Simulation summary

Compound  Case  Functional  Remark  Result
baddeleyite-type HfO2  Lu_Hf–Sc_Hf center, in its lowest form at each charge  r2SCAN meta-GGA  the pair may not be bound; not checked against measurements  V_rel (q = -2, EF = VBM) 7.3 Å^3; relaxation volume for q = -2, EF at the CBM 5.5 Å^3; dE_f/dε_∥ ((001) biaxial strain, tension positive, charge state -2, EF = E_VBM) -155 meV/%; dE_f/dε (uniaxial stress ∥ [100], tensile ε > 0, q = -2, EF = E_VBM) -116 meV/%
α-cristobalite SiO2(101) with 4.9 single silanols per nm²  band of the O-H stretch of weakly hydrogen-bonded OH bonded to Si (the 2nd highest in wavenumber of 3 such; 2 modes per cell) at the reacting site after the step O-H* + HfCp2Cl2 → O-Hf(C5H5)2Cl* + HCl, 1.6 nm² cell  r2SCAN+rVV10  not checked against measurements; the product may have lower forms  surface-normal component of the infrared intensity per cell 19 km/mol